First-principles data

With DFT-HSE06, we obtain for ZrRu2Si2 (No. 139) a single-crystal elastic constant C33 of 346.1 GPa, a single-crystal elastic constant C44 of 82.68 GPa, a Poisson's ratio ν_H in the Hill approximation of 0.296, an aggregate compressional wave velocity V_P of 6.734 km/s, a S-wave velocity of the polycrystalline material of 3.627 km/s and a θ_D from the mean sound velocity of 485.3 K. With DFT-PBEsol, we obtain for Ru6Pt (P-3m1) a single-crystal elastic constant C33 of 637.7 GPa, a single-crystal elastic constant C44 of 147.9 GPa and a Poisson's ratio ν_H in the Hill approximation of 0.275. Calculations on Zr4GeSi (P4/mcc) with DFT-PBEsol yield a single-crystal elastic constant C33 of 243.9 GPa, a single-crystal elastic constant C44 of 112.4 GPa, a Poisson's ratio ν_H in the Hill approximation of 0.222, an aggregate compressional wave velocity V_P of 6.112 km/s, a S-wave velocity of the polycrystalline material of 3.653 km/s and a θ_D from the mean sound velocity of 449.9 K. Calculations on carborundum (SiC) (No. 136) with DFT-PBEsol yield a single-crystal elastic constant C33 of 519.1 GPa, a single-crystal elastic constant C44 of 147.4 GPa, a Poisson's ratio ν_H in the Hill approximation of 0.218, an empirical Vickers hardness estimate of 21.69 GPa, an aggregate compressional wave velocity V_P of 11.36 km/s and a S-wave velocity of the polycrystalline material of 6.825 km/s. As measured, SiC (6H, P63mc) has a Knoop hardness of 2480 kgf/mm², or 24.32 GPa. As measured, SiC (phase not stated) has a Poisson's ratio of 0.17 (dense ceramic), a longitudinal speed of sound of 11.94 km/s (ceramic, sintered, 3.16 g/cm3) and a transverse speed of sound of 7600 m/s (ceramic, 1.8% porosity).